First-principles data

When the ZrNiAuAl(101̄0) surface [P3̄m1, No. 164] (slab thickness = 7.4 Å) is calculated with WC, the theoretical band gap is 0.00 eV.